formula & symmetry & theory & result \\
\hline
C8H20Cl4N2Pb & P21/c & r²SCAN+rVV10 & Pb 6p orbital occupancy per atom 1.0; mean energy of the filled lead 6p states measured from the valence band edge -2.95 eV; C 2p orbital occupancy per atom 3.0; mean energy of the filled carbon 2p states measured from the valence band edge -4.69 eV; Cl 3p orbital occupancy per atom 5.6; mean energy of the filled chlorine 3p states measured from the valence band edge -1.97 eV \\
CaAlSn & Pnma & r2SCAN & Al 3p orbital occupancy per atom 2.3; occupied Al 3p band center relative to the Fermi level -3.59 eV; Sn 5s orbital occupancy per atom 1.4; occupied Sn 5s band center relative to the Fermi level -7.92 eV; Sn 5p orbital occupancy per atom 3.3; occupied Sn 5p band center relative to the Fermi level -3.09 eV \\
Y2CuGa3 & Pmm2 & r2SCAN & Y 4d orbital occupancy per atom 2.1; occupied Y 4d band center relative to the Fermi level -2.27 eV; Cu 3d orbital occupancy per atom 9.7; occupied Cu 3d band center relative to the Fermi level -3.30 eV; Ga 4s orbital occupancy per atom 1.1; occupied Ga 4s band center relative to the Fermi level -6.85 eV \\
Ba2ZnGa2 & C2/m & r2SCAN & Ga 4p orbital occupancy per atom 3.0; occupied Ga 4p band center relative to the Fermi level -1.65 eV \\